{"compound": "Al₃GaP₂Bi₂", "space_group": "C2, #5", "method": "DFT (r2SCAN)", "atomic volume [Å³/atom]": 25.5}
{"compound": "AuPd₂V", "space_group": "P4/mmm, #123", "system": "+1.5% [100] uniaxial strain", "method": "hybrid DFT (HSE06)", "atomic volume [Å³/atom]": 15.0}
{"compound": "BiInO₂", "space_group": "P6₃/mmc, #194", "method": "DFT (PBEsol)", "atomic volume [Å³/atom]": 16.7}
{"compound": "SrRbCsSe₂O₈", "space_group": "R3m, #160", "method": "r2SCAN0+SOC", "atomic volume [Å³/atom]": 16.9}